Computed values

With LAK on r²SCAN geometries, we obtain for a Ga atom (bonded to 4 O; 3.52 Å from the defect) at an O vacancy (charge +2; the missing O was bonded to 1 In and 2 Ga; nearest metals Ga at 1.9 Å, Ga at 2.0 Å, In at 2.4 Å, Ga at 3.3 Å and Ga at 3.5 Å) in InGaZnO4 in a low-density amorphous state at 4.75 g/cm³ (remark: such values missed their lab check; a learned potential made the glass) a NQCC C_Q for Ga-71 of -35.3 MHz.